First-principles data

F loss from adsorbed Mo(NH3)F4 to give Mo(NH3)F3* and F* on β-Mo2N(001) with Mo/N termination was studied in optB88-vdW//rev-vdW-DF2 (remark: this method puts whole depositions too far uphill), where its energy of reaction with all species adsorbed separately equals 0.29 eV.